At the hybrid DFT (HSE06) level, ordered Mg0.8Zn0.2Se in #166 shows a calculated Eg of 1.83 eV.
According to DFT (LDA), CoAg4Cu3 in #156 (biaxial ε∥ = -1.5%, (10-10) plane) has a calculated Eg of 0.00 eV.
According to r2SCAN+rVV10, Sc2Si4O11 in #2 (under uniaxial strain of +1.6% in the [100] direction, other dimensions fixed) has a calculated Eg of 4.74 eV.
At the DFT (PBEsol) level, Ta3Cu5 in #65 (at the lattice parameters of Ta3Co5) shows a calculated Eg of 0.00 eV.
According to HSE06+D3, C6H5FN2 in #2 has a calculated Eg of 4.67 eV.
At the hybrid DFT (HSE06) level, Ba5SnS6 in #12 (biaxial ε∥ = -3%, (100) plane) shows a calculated Eg of 2.45 eV.
According to SCAN+rVV10, CuAgCdGeSe2Te2 in #1 (under uniaxial strain of +2% in the [010] direction, other dimensions fixed) has a calculated Eg of 0.00 eV.
According to hybrid DFT (HSE06), Ta3O8 in Pmma (+0.75% uniaxial strain along [010]) has a calculated Eg of 0.00 eV.
At the Hartree-Fock level, carbon disulfide in #167 (at 1 GPa) shows a calculated Eg of 9.81 eV.
According to CAM-B3LYP, SrBiPO6 in #149 has a calculated Eg of 5.95 eV.
According to hybrid DFT (HSE06), RbCrTeO6 in #149 (at 10 GPa) has a calculated Eg of 2.57 eV.
At the evGW@r2SCAN level, Y2CN2O2 in P63/mmc shows a calculated Eg of 5.82 eV.
According to hybrid DFT (HSE06), TiCrNi6 in #25 has a calculated Eg of 0.00 eV.
At the r2SCAN+rVV10 level, Co3Ir2Si5 in #123 shows a calculated Eg of 0.00 eV.
According to r2SCAN+SOC, Pd2CuSn4 in #166 has a calculated Eg of 0.00 eV.
According to r2SCAN+rVV10, bismuth oxytelluride in #139 (applied [100]–[001] shear of +1.5%) (remark: doubtful: the gap is so narrow that the bands may be crossed or inverted) has a calculated Eg of 0.12 eV.
According to AM05, PbCdSTe in #160 (remark: doubtful: the gap is so narrow that the bands may be crossed or inverted) has a calculated Eg of 0.10 eV.
According to M06-SX, CrInTe4 in #10 (under uniaxial strain of -4.5% in the [010] direction, other dimensions fixed) has a calculated Eg of 0.00 eV.
According to DFT (r2SCAN), Ag2CuAl4 in R3m (-3% biaxial strain in the (0001) plane) has a calculated Eg of 0.00 eV.
According to r2SCAN+D3(BJ), Ti3S3Se2Te in #156 has a calculated Eg of 0.00 eV.
At the hybrid DFT (HSE06) level, W2Pt4Ni3 in #12 (-2.4% [100] uniaxial strain) shows a calculated Eg of 0.00 eV.
At the HISS level, FeCuSi in Cmcm shows a calculated Eg of 0.00 eV.
At the MS2 level, KCaTa2O6 in #225 (at the lattice parameters of KBaTa2O6) shows a calculated Eg of 0.00 eV.
According to GW (G0W0@HSE06), SnWO5 in #5 (+3% [010] uniaxial strain) (remark: doubtful: the k-points may have missed a band edge, or a crossing of bands) has a calculated Eg of 4.46 eV.